Calculated properties

At the r2SCAN+rVV10//rev-vdW-DF2 level, the reaction N2H4* → 2 NH2* on Ru(10-15) precovered with 2.4 Me-amd per nm² (1.69 nm² cell, Me-amd: N,N'-dimethylacetamidinate) (remark: the same calculation in rev-vdW-DF2 missed its lab check on clean surfaces' barriers; the clean surface's cell may differ in width) shows an energy of the transition state less that on the clean surface, both relative to the gas of 0.67 eV. According to HISS, amorphous indium gallium zinc oxide (In:Ga:Zn = 2:3:1 in atomic ratio) with interstitial fluorine (at a site where it rests at charge -1 as a fluoride ion, with F bonded to In at 2.12 Å, In at 2.17 Å, Fermi level at the conduction band minimum, against ½F2) (remark: a learned potential made the glass; not checked against measurements; one site in one model; includes a lasting rearrangement of the glass) has a formation energy (charge -1) of -3.19 eV. According to ωB97M-V//r2SCAN+rVV10, the reaction O-H* + InMe3 → O-InMe2* + CH4 (first ligand exchange) on hydroxylated m-HfO2(-111) surface bearing 2.3 terminal and 2.3 bridging OH plus 2.3 H2O per nm² (1.31 nm² cell) (remark: not checked against measurements) has a reaction energy (from the separated reactants to the separated products) of -2.23 eV, a reaction energy (from the separated reactants to the adsorbed products, before desorption) of -2.45 eV and a desorption energy of the gaseous product of 0.21 eV. According to HSE06, N on O's site with added F near the interface of amorphous SiO2 on amorphous InGaZnO4 (6.5 Å into the amorphous InGaZnO4 from interface 1) (remark: one site in one model; one charge is only metastable; the glass itself may hold the carrier; includes a wider rearrangement of the stack; its depth differs with its charge; this method missed its lab check) has a transition level above valence band of amorphous InGaZnO4 (+1/0) of 2.75 eV.